Computed values

HSE06 predicts that Ga<sub>3</sub>AlN<sub>3</sub>P in Pm has a calculated largest energy gap near the Fermi level of 0.786 eV and a calculated E<sub>LUMO</sub> − E<sub>HOMO</sub> of 0.786 eV. HSE06 predicts that BaAu<sub>2</sub>AlSn in Cmme has a density of states within about 0.4 eV of the Fermi energy of 0.380 states/eV per atom.